Simulation summary

- thermal ALD of Ru on Ru(0001) from Ru(cymene)(tmm), then O3, then H2, doses: 10 Pa for 2 s then 100 Pa for 10 s then 100 Pa for 10 s, with 5 s purges, cymene: p-cymene, tmm: trimethylenemethane: a mean-field microkinetic model on optB88-vdW//rev-vdW-DF2 (worse than guessing on published processes) (remark: this model missed its lab check; the model has no sink for the precursor's carbon, so any that stays limits growth; self-limited growth) net Ru growth per cycle (200 °C) 1.2 atoms/nm², net Ru growth per cycle (300 °C) 1.3 atoms/nm², net Ru growth per cycle (400 °C) 1.3 atoms/nm²